amorphous In-Zn oxide (In:Zn = 5:1), O atom (bonded to 3 In; 2.26 Å from the defect) at interstitial H (charge -1; as a hydroxyl; nearest metals In at 2.4 Å, In at 2.7 Å, In at 2.7 Å, In at 2.7 Å and In at 2.8 Å) by HSE06 on r²SCAN geometries (remark: such values missed their lab check; a learned potential made the glass; it may ionize in a larger cell; metals trap two of the electrons, and in HSE06 such forms are almost never as stable as charge +1; the sign means little, as η is near 1) => ¹⁷O quadrupole coupling constant (C_Q) 2.92 MHz